Task: estimate the harmonic transition-state theory on optB88-vdW//rev-vdW-DF2 result for the reaction Mo(N(CH3)2)4* → Mo(N(CH3)2)3* + N(CH3)2* on Mo(110) (remark: the same calculation in rev-vdW-DF2 missed its lab check on barriers).
Answer: log10 of the forward rate constant in s⁻¹ (200 °C) 12.5, log10 of the forward rate constant in s⁻¹ (300 °C) 12.6, log10 of the forward rate constant in s⁻¹ (400 °C) 12.6, log10 of the backward rate constant in s⁻¹ (300 °C, per site at unit coverages) -2.5 and log10 of the reaction probability per collision from the gas (300 °C) 0.0

Task: estimate the harmonic transition-state theory on optB88-vdW//rev-vdW-DF2 result for the reaction Ru(CH2CHCHCH2)(PhEt)* → Ru(CH2CHCHCH2)* + PhEt* on Ru(10-11) (PhEt: ethylbenzene) (remark: the same calculation in rev-vdW-DF2 missed its lab check on barriers; the barrier may be too low, as DFT didn't follow the whole path; the barrier may be far too high, as the path may not begin at the reactant's lowest pose).
Answer: log10 of the forward rate constant in s⁻¹ (200 °C) 7.6, log10 of the forward rate constant in s⁻¹ (300 °C) 8.5, log10 of the forward rate constant in s⁻¹ (400 °C) 9.1, log10 of the backward rate constant in s⁻¹ (300 °C, per site at unit coverages) 5.4 and log10 of the reaction probability per collision from the gas (300 °C) 0.0